With r²SCAN+rVV10, we obtain for Ru single atom on a free-standing 1H-MoSe2 monolayer with a single O-for-Se substitution in the top Se layer (at its deepest site) a shortest Ru–Se distance d_min of 2.40 angstrom.